First-principles data

r2SCAN gives Y5CoGa2 (Pbam) a number of electrons in occupied 4d states per Y atom of 2.0, a normalized first moment of the occupied Y 4d projected density of states about EF of -1.46 eV, a number of electrons in occupied 3d states per Co atom of 7.8, a normalized first moment of the occupied Co 3d projected density of states about EF of -1.89 eV, a number of electrons in occupied 4s states per Ga atom of 1.2 and a normalized first moment of the occupied Ga 4s projected density of states about EF of -6.12 eV. r2SCAN+rVV10 predicts that monoclinic Mn2PtS6 (C2/m) has a Curie-Weiss temperature θCW of 96 K. r2SCAN predicts that Au4InSn2Bi (I4/mmm) has a ρλ along the worst axis of 9.72 ×10⁻¹⁶ Ω m². r2SCAN predicts that ThSi2-type barium digermanide has a modulus of the germanium nuclear quadrupole coupling e²Qq/h of 58.3 MHz and a highest nuclear quadrupole resonance frequency of germanium of 9.10 MHz. r2SCAN gives Nb2Co12P7 (P-6) a formation enthalpy of -0.6 eV/atom. r2SCAN predicts that orthorhombic Au6SnBi (Pmm2) has an ε2^inter(0.5 eV) of 113, an ε2^inter(0.75 eV) of 71, an ε2^inter(1 eV) of 46, an ε2^inter(1.25 eV) of 39, an ε2^inter(1.5 eV) of 33 and an ε2^inter(2 eV) of 22. r2SCAN+rVV10 gives orthorhombic indium oxybromide (InOBr) (Pmmn) a 11 component of the elastic stiffness tensor in Voigt notation of 128 GPa, a 12 component of the elastic stiffness tensor in Voigt notation of 44.9 GPa, a 13 component of the elastic stiffness tensor in Voigt notation of 14.8 GPa, a 22 component of the elastic stiffness tensor in Voigt notation of 118 GPa, a 23 component of the elastic stiffness tensor in Voigt notation of 13.8 GPa and a 33 component of the elastic stiffness tensor in Voigt notation of 31.0 GPa. r2SCAN predicts that cubic Yb4Rh7As6 (Im-3m) has an Yb-5d N(EF) per eV per Yb atom of 0.30, an Yb-4f N(EF) per eV per Yb atom of 4.15, a Rh-4d N(EF) per eV per Rh atom of 0.64, an As-4s N(EF) per eV per As atom of 0.053 and an As-4p N(EF) per eV per As atom of 0.27.